HSE06 run on Cd4Nb3SbO14 in R-3m finished: theoretical least direct gap = 3.90 eV